Compound, Functional, Remark, Result
glassy 73.3HfO₂–11.1Nb₂O₅–15.6SiO₂ (mol%), r2SCAN with HSE06's shift, a learned potential made the glass, computed Tauc gap 4.44 eV; refractive index (633 nm) 2.029
glassy Ge₁₅As₁₀Te₄₆Se₂₉, r2SCAN with HSE06's shift, a learned potential made the glass, refractive index (1550 nm) 3.525
glassy Si₆Se₇₃Te₂₁, r2SCAN with HSE06's shift, a learned potential made the glass, refractive index (1550 nm) 3.143
glassy Ga₃₀S₇₀, r2SCAN+rVV10, a learned potential made the glass, density 2.927 g/cm3; E-modulus 28.7 GPa; average bond length d_avg 2.266 Å; E_form -0.450 eV atom⁻¹
glassy 62.6In₂O₃–37.4SiO₂ (mol%), r²SCAN, a learned potential made the glass, static dielectric constant 13.5
amorphous In38Sn36Al18Hf8 oxide, r²SCAN, a learned potential made the glass, static dielectric constant 14.5
glassy 39.9Ga₂O₃–60.1ZnO (mol%), r2SCAN with HSE06's shift, a learned potential made the glass, refractive index (633 nm) 1.929
amorphous Sn79Al21 oxide, r²SCAN, a learned potential made the glass, static dielectric constant 13.1